According to r2SCAN+rVV10, a surface F atom (bonded to In; level with the surface's top heavy atom) of fluorinated bixbyite In₂O₃(111) surface (10.1 F/nm²) (remark: one of several forms of this termination) has a F–In bond length of 1.96 Å.